Calculated properties

Within DFT-r2SCAN, an O atom (bonded to 2 In and 1 Ga; to 2 In, 1 Ga and 1 Zn without the defect; 3.67 Å from the defect) at an O vacancy (charge +2; the missing O was bonded to 2 Ga and 1 Zn; nearest metals Ga at 1.9 Å, Zn at 1.9 Å, Ga at 2.0 Å, Zn at 3.2 Å and Zn at 3.3 Å) in melt-quenched amorphous InGaZnO4 (quench rate 3 K/ps) (remark: such values missed their lab check; a learned potential made the glass) is found to have a ¹⁷O C_Q of 4.29 MHz and a η (EFG) of 0.36.